Simulation summary

* zinc-blende GaAs (F-43m), B on Ga's site next to Sn on Ga's site, charge +1, atom: Sn with 4 As at 2.59 to 2.63 Å, part of the defect: r²SCAN ΔSCF (remark: such values missed their lab check, which had only other elements; one k-point can split like atoms by about 0.3 eV) Sn 3d BE shift referenced to the tin-on-gallium defect with charge +1 -0.01 eV, Sn 3d initial-state CLS vs. Sn_Ga (q = +1) 0.00 eV, final-state component of the Sn 3d CLS (vs. Sn_Ga with q = +1) -0.01 eV
* m-HfO2, S-Sn pair (S_{O}–Sn_{Hf}), charge -2, on the O site with 3 Hf at 2.04 to 2.14 Å, atom: Sn with 6 O at 2.15 to 2.69 Å and 1 S at 2.65 Å, part of the defect: PBEsol ΔSCF on r²SCAN geometries (remark: such values missed their lab check, which had only other elements) Sn 3d BE shift referenced to the tin-on-hafnium defect with charge 0 -2.08 eV